Task: estimate the Boltzmann equation in r²SCAN+rVV10, with Se's mass set to 127.6 result for BiGa2Se4 in P4/nnc, no. 126 (temperature: 300, grain: 20, mass of: Se, mass: 127.6).
Answer: direction-averaged κL (20 nm grains, 300 K, r²SCAN phonon BTE, one element's mass changed) 0.98 W/(m K)

Q: What does r²SCAN+rVV10 give for In3S in R-3m?
A: The rigidity modulus is 19 GPa and the modulus of elasticity is 51 GPa.